First-principles data

Crystal & Symmetry & System & Theory & Result & expt. \\
\hline
AuIr$_{2}$ & I4/mmm & - & HSE06 & frequency of the lowest Γ-point optical mode (negative values denote imaginary frequencies) 77.69 cm^-1 & - \\
ordered In$_{0.25}$Ga$_{0.5}$Al$_{0.25}$Sb & P$\bar{4}$2m & (001) biaxial strain, ε = +1% & PBEsol & frequency of the lowest Γ-point optical mode (negative values denote imaginary frequencies) 42.93 cm^-1 & - \\
Sr2PtAl & R3m & - & HISS & frequency of the lowest Γ-point optical mode (negative values denote imaginary frequencies) 69.01 cm^-1 & - \\
8H-carborundum & - & +1.5% strain applied along the [1$\bar{1}$00] axis & r²SCAN+D3(BJ)-ATM & frequency of the lowest Γ-point optical mode (negative values denote imaginary frequencies) 114.2 cm^-1; mean electronic dielectric constant ε$_{∞}$ 6.604; directionally averaged long-wavelength refractive index 2.570 & unstrained SiC (6H, P63mc): refractive index = 2.6894 (at 498 nm); unstrained SiC (phase not stated): electronic permittivity = 6.7 (table mostly at 300 K) \\
TaZrScO$_{6}$ & P4$_{2}$nm & +2.4% biaxial (001) strain at constant perpendicular cell length & r2SCAN & frequency of the lowest Γ-point optical mode (negative values denote imaginary frequencies) 49.42 cm^-1 & - \\
L12 Au$_{3}$Pt & - & - & LDA & frequency of the lowest Γ-point optical mode (negative values denote imaginary frequencies) 98.36 cm^-1 & - \\
Ni$_{2}$Lu$_{2}$Te & P$\bar{6}$m2 & - & PBEsol & frequency of the lowest Γ-point optical mode (negative values denote imaginary frequencies) 67.51 cm^-1 & - \\
beta-zirconium monosilicide & Cmcm & +3% biaxial (010) strain at constant perpendicular cell length & HSE06 & frequency of the lowest Γ-point optical mode (negative values denote imaginary frequencies) 136.3 cm^-1 & - \\
Pb$_{2}$SrO$_{2}$I$_{2}$ & C2/m & (001) biaxial strain, ε = +2% & rVV10 & frequency of the lowest Γ-point optical mode (negative values denote imaginary frequencies) 36.59 cm^-1 & - \\
Fe3Si & Fm-3m & -3.6% uniaxial strain along [110] & PBEsol & frequency of the lowest Γ-point optical mode (negative values denote imaginary frequencies) 263.4 cm^-1 & - \\
wurtzite ZnO & P63mc & -3% biaxial strain in the (10-10) plane & HSE06 & frequency of the lowest Γ-point optical mode (negative values denote imaginary frequencies) 94.22 cm^-1 & - \\
BiBa$_{2}$KO & P4/mmm & - & r2SCAN & frequency of the lowest Γ-point optical mode (negative values denote imaginary frequencies) 40.84 cm^-1 & - \\
HgCdBeS$_{3}$ & Cm & - & PBEsol & frequency of the lowest Γ-point optical mode (negative values denote imaginary frequencies) 37.51 cm^-1 & - \\
SrZn2TeO6 & R-3 & - & MACE-MPA-0+D3(BJ) (machine-learned potential) & frequency of the lowest Γ-point optical mode (negative values denote imaginary frequencies) 100.5 cm^-1 & - \\
PdSrSb & P$\bar{6}$m2 & uniaxially strained by +3% along [1$\bar{1}$00], zero transverse strain & r2SCAN & frequency of the lowest Γ-point optical mode (negative values denote imaginary frequencies) 90.05 cm^-1 & - \\
A15 AuV$_{3}$ & - & - & MACE-MPA-0 (machine-learned potential) & frequency of the lowest Γ-point optical mode (negative values denote imaginary frequencies) 72.67 cm^-1 & - \\